Computed values

| formula | space group | system | theory | remark | result |
|---|---|---|---|---|---|
| β-Si3N4(0001) with 6.0 NH2 and 6.0 NH per nm² | - | etch step (*N)2(*NH)Si(CH3) + HF(g) + H2O(g) → (*N)2SiF(CH3)···*NH2 + H2O(g) (HF adding across the Si-N back bond (to *NH), with H2O as the proton's relay), 1.50 nm² cell | r2SCAN+rVV10 | not checked against measurements; a better way to the gas may need less | desorption energy of the gas-phase product 0.75 eV |
| amorphous In-Zn oxide (In:Zn = 1:5) | - | O atom (bonded to 2 In and 2 Zn; 2.97 Å from the defect) at an O vacancy holding two H (charge +2; as one H on metal and a hydroxyl; the missing O was bonded to 4 Zn; nearest metals Zn at 1.9 Å, Zn at 2.0 Å, Zn at 2.2 Å, Zn at 2.4 Å and Zn at 2.7 Å) | HSE06 on r2SCAN geometries | such values missed their lab check; a learned potential made the glass | ¹⁷O quadrupole coupling constant (C_Q) 2.79 MHz |
| monoclinic hafnium(IV) oxide | P21/c, no. 14 | complex of a Ta substitutional on Hf and a La substitutional on Hf, charge +1, spin 1/2, about C1 symmetry, nucleus: Ta with 7 O at 1.89 to 2.23 Å, part of the defect, 3.91 Å from the atom with the most spin | DD-PBE0 on HSE06 geometries | - | spin density integrated over the atom's Voronoi cell 0.000 electrons |
| cubic gallium(III) antimonide (GaSb) | F-43m, no. 216 | fluorine interstitial at the Ga-core 30-degree Shockley partial, Burgers vector 1/6⟨112⟩, line along ⟨110⟩, glide plane (111), core structure: glide set, with its core atoms paired along the line, one defect per 17.3 Å of line | HSE06 on r2SCAN geometries | the same calculation in r2SCAN missed its lab check in Si; includes the potential of a charged line, which depends on the cell; an electronic state is unsure | binding energy to the dislocation (positive = attractive) for a mid-gap Fermi level, charge state +1 at the core and -1 in the bulk 1.38 eV |
| an N vacancy with added 2 H near the interface of Si3N4 on the polar faces of GaN | - | 6.0 Å into the GaN from interface 2, the N face, (000-1), of GaN against Si3N4 | HISS | one site in one model; a metastable level in HSE06; its depth differs with its charge; the same calculation in HSE06 missed its lab check | energy of the +3/+2 transition level relative to the valence-band edge of GaN 2.79 eV; energy of the +2/+1 transition level relative to the valence-band edge of GaN 1.50 eV |
| loss of one H atom from adsorbed CHCHCCH to the Ir(100) surface, leaving CHCCHC* and H* | - | - | rev-vdW-DF2 | not checked against measurements | Δ_rE for separately adsorbed species 0.17 eV |
| self-trapped holes (a peroxide at charge +2) in amorphous In-Ga-Zn oxide (In:Ga:Zn = 2:1:3) | - | Fermi level at the conduction band minimum, against the perfect film | HSE06 (relaxed in HSE06) | a learned potential made the glass; not checked against measurements, and a related check on crystals missed | formation-energy standard deviation over sites, Fermi level set at the VBM, charge +2 0.37 eV |
| cubic MgZn3Se4 | P-43m, no. 215 | interstitial Si atom, ordered alloy | HSE06 | a lower state may be missing; a charge may not be stable; this method missed its lab check on levels | zero-phonon line for hole capture in charge state +1 1.55 eV; Franck–Condon shift for hole capture at charge +1 1.18 eV; ⟨ħω⟩ (h⁺ capture, initial q = +1) 17 meV; lower bound on the HR factor for hole capture at charge +1 68.5; classical barrier for nonradiative hole capture in charge state +1 0.03 eV |
| anatase TiO2 with 1 Er for Ti and 1 interstitial H in 16 formula units | - | lowest arrangement found, stress-free, space group Pm, the ideal anatase cell's axes a ≤ b, single domain at 0 K and fixed strain | r2SCAN+rVV10 with PBEsol's Born charges and ε∞ | this method missed its lab check | ⟨ε_s⟩ 45.4; static dielectric tensor component ε_aa 54.4; ε_b(0) 55.2; static permittivity ε_c 26.7 |
| distorted cubic TaN(100) without adsorbates | - | C atom (bonded to H, 2 C and Mg, and to Ta of the surface; C-C 1.57 to 1.63 Å, C-Mg 2.20 Å, C-surface Ta 2.38 Å; one of 2 alike) of intact adsorbed MgCp2, coverage 0.65 × 10¹⁴ cm⁻² | r2SCAN on r2SCAN+rVV10 geometries | the thin slab distorts; the surface is metastable, as it has a lower form; partly dissociated, with a bond stretched by over 18% | ground-state Bader charge of C -0.50 e; QTAIM charge of C in the presence of the core hole, including the hole's charge -1.12 e; number of electrons gained by the adsorbate on core-hole formation from Bader analysis, which overestimates the charge transfer 0.66; peak-to-peak variation of the initial-state carbon 1s shift among like atoms 0.16 eV |
| hafnium zirconate (HfZrO4) | Pc, no. 7 | complex of a Zr-site vacancy and a W substitutional on Hf, polar orthorhombic phase, Hf and Zr in alternate (001) planes, charge -1, spin 1/2, about C1 symmetry, nucleus: O with 1 Hf at 2.12 Å, 1 Zr at 2.13 Å and 1 O at 2.22 Å, with the most spin | r2SCAN on HSE06 geometries | this charge is never the stable one; in a test radical the isotropic part was over 25% off the all-electron value | ¹⁷O A_iso -93.0 MHz; ¹⁷O anisotropic HFCC A_aniso (A∥ = A_iso + 2A_aniso) -119 MHz |
| monoclinic zirconium(IV) oxide | P21/c, no. 14 | complex of a Ca substitutional on Zr and a C substitutional on O, charge -2, on the O site with 3 Zr at 2.05 to 2.16 Å, atom: C with 1 O at 1.54 Å and 3 Zr at 2.18 to 2.38 Å, part of the defect | r2SCAN ΔSCF | such values missed their lab check; less sure, as charge may have moved towards the hole | C 1s core-level binding energy shift relative to interstitial C in charge state +4 -9.88 eV; C 1s XPS shift due to final-state effects (referenced to interstitial carbon in the +4 charge state) -1.50 eV |